Computed values

| Compound | System | Theory | Remark | Result |
|---|---|---|---|---|
| elementary step CCHC(CC)CHCHCC* → CCHCCHCHCC* + C2* on Ru(0001) at an O precoverage of 7.9 nm⁻² | supercell area of 1.02 nm² | optB88-vdW//rev-vdW-DF2 | the same calculation in rev-vdW-DF2 missed its lab check on clean surfaces' barriers; the layer rearranges into a higher form than its reference, and a lower one may exist | activation barrier relative to the adsorbed reactant 1.54 eV; Ea of the reverse step, with the products adsorbed apart as the reference 0.68 eV; transition-state destabilization relative to the clean surface, both energies referenced to the gas (positive = less stable) 3.29 eV |
| the reaction MoI2* → MoI* + I* on Mo(110) | - | rev-vdW-DF2 | this method missed its lab check; a bond is so stretched that an adsorbate may be little more than its pieces | activation barrier relative to the adsorbed reactant 0.42 eV |